formula	space group	case	method	remark	result	measured
Al2Se3	Pna21	-	DD-r²SCANH	-	calculated band gap 2.1 eV	Al2Se3 (α): band gap 3.1 eV
rhombohedral ZnSrGe$_{2}$O$_{6}$	R$\bar{3}$	-	rigid-ion Morse (force field)	-	bulk modulus 97 GPa	-
FeAuBi4	P2/m	-	AM05+SOC	-	magnetic moment 0.2 μB/atom	-
orthorhombic Ag$_{3}$Ti$_{3}$Hf$_{3}$Hg$_{2}$Mg	Cmm2	uniaxially strained by +0.5% along [010]	r²SCAN+SOC	-	density of states within about 0.4 eV of the Fermi level 0.559 states/eV per atom	-
hexagonal BaZn$_{2}$Si (barium zinc silicide)	P6$_{3}$/mmc	-	PET-MAD-S 1.6 (machine-learned potential)	-	lowest optical phonon at the zone centre (negative if imaginary) 63.40 cm⁻¹	-
Mn2Co3Ge	P63/mmc	-	r²SCAN	-	density of states within about 0.4 eV of the Fermi level 0.717 states/eV per atom; spin polarisation near the Fermi level -51.72 %; largest spin moment on one atom 3.704 μB	-
tetragonal Fe$_{2}$NiZnC (iron nickel zinc carbide)	P4/mmm	-	PBEsol	-	density of states within about 0.2 eV of the Fermi level 0.809 states/eV per atom; spin polarisation near the Fermi level -31.85 %; shear modulus (Hill average) 96.04 GPa; Young's modulus (Hill average) 251.1 GPa; elastic constant C12 149.3 GPa; elastic constant C13 104.5 GPa	-
monoclinic Sc$_{2}$GeO$_{5}$	C2/c	uniaxially strained by -2% along [010]	HSE06	-	calculated band gap 6.2 eV	-
cubic Pt-Ni compound Pt$_{7}$Ni	Fm$\bar{3}$m	-	EAM (force field)	without LO-TO splitting	highest zone-center phonon 189 cm-1	-
tetragonal MoNi$_{9}$As$_{2}$ (molybdenum nickel arsenide)	P4/mmm	under biaxial strain of +3.6% in the (110) plane	LDA	-	density of states within about 0.4 eV of the Fermi level 1.077 states/eV per atom	-
trigonal Sc$_{3}$As$_{2}$Se	P$\bar{3}$m1	same cell size and shape as Sc$_{3}$As$_{2}$S	PBEsol	-	elastic constant C33 167.1 GPa; elastic constant C44 90.27 GPa; Poisson's ratio (Hill average) 0.249; longitudinal speed of sound in a polycrystal 6.086 km/s; transverse speed of sound in a polycrystal 3.516 km/s; elastic Debye temperature 435.8 K	-
Hf3PdCoPtAl3	P-6	-	PBEsol	-	formation energy -0.8 eV/atom	-
Pb4Nb2O9	P63/m	-	PBEsol	-	volume 16 Å³/atom	-
monoclinic LaAu$_{2}$InO$_{4}$ (lanthanum gold indium oxide)	C2/m	-	r²SCAN	-	formation energy -1.8 eV/atom	-
monoclinic CuHgTlTe$_{3}$ (copper mercury thallium telluride)	Cm	same cell size and shape as CuHgInTe$_{3}$	r²SCAN	-	mean distance to the nearest neighbour 2.649 Å; mean distance from the Tl site to its 4 nearest neighbours 2.885 Å	-
Ti4AuZn3	P4/mmm	-	HSE06	-	density of states within about 0.2 eV of the Fermi level 0.736 states/eV per atom	-